First-principles data

Crystal  Space group  Method  Mean phonon Γ/ω at 300 K (r2SCAN BTE) [%]
NaB3H8 (sodium octahydrotriborate)  Pmn21  Boltzmann equation in r2SCAN+rVV10  19.40